Rb$_3$K$_2$AgO$_2$Te (P-4m2); HSE06 hybrid DFT; m$_e$*: 0.56 mₑ
Cu$_2$CdGeS$_2$Te$_2$ (Fmm2); HSE06 hybrid DFT; m$_e$*: 0.13 mₑ
HfSn$_2$S$_2$Se$_4$ (P3m1); r2SCAN+rVV10; m$_e$*: 0.46 mₑ
CsScTe$_2$ (P6$_3$/mmc); DFT (PBEsol); m$_e$*: 0.53 mₑ
In$_3$YSb$_2$Te$_6$ (Cm); N12-SX; m$_e$*: 0.22 mₑ
LiLa$_2$AuO$_2$Se$_2$ (P-4m2); r2SCAN meta-GGA; m$_e$*: 0.29 mₑ
Lu$_3$H$_3$I$_2$ClBr$_3$ (Cm); r2SCAN+D3(BJ) (remark: doubtful); m$_e$*: 0.80 mₑ
TlInH$_2$S$_2$ (P-1); r2SCAN+D3(BJ); m$_e$*: 0.30 mₑ
Au2ZnSiSe4 (I-4); r2SCAN meta-GGA (remark: doubtful: the gap is so narrow that the bands may be inverted); m$_e$*: 0.05 mₑ
TiZrSnS$_6$ (Cm); HSE06+D3(BJ); m$_e$*: 0.57 mₑ
Cs4Na4Po3Te (I4mm); SCAN+rVV10; m$_e$*: 0.21 mₑ
Li$_2$Pb$_2$S$_3$ (C2/m); DFT (PBEsol); m$_e$*: 0.25 mₑ
K$_2$ScSbTe$_4$ (P2/m); DFT (PBEsol); m$_e$*: 0.20 mₑ
KGaSiSeS3 (P1); HLE17; m$_e$*: 1.14 mₑ
Ag2CdSiSe2Te2 (C2); DFT-LDA (remark: doubtful: the gap is so narrow that the bands may be inverted); m$_e$*: 0.05 mₑ
NaNCO (R3m), at 5 GPa; DFT (PBEsol); m$_e$*: 0.62 mₑ